DFT results

| Compound | System | Theory | Remark | Core-level Hf 4f7/2 binding-energy shift (relative to the substrate's own line) [eV] |
|---|---|---|---|---|
| hydroxylated m-HfO$_2$(001) slab with 7.6 bridge-bonded OH per nm² of surface | surface Hf atom (bonded to 6 O, and to F of the adsorbate; 1.1 Å below the adsorbate-free surface's top heavy atom) beside reacted MoF6 (split into F5MoO (with O from the slab, on Hf) and F (on Hf)), areal coverage of 0.95 per square nanometer | HSE06 ΔSCF on r2SCAN+rVV10 geometries | its lab check passed, but had no case like this; other products may be lower; less sure for a transition metal in a compound | 0.02 |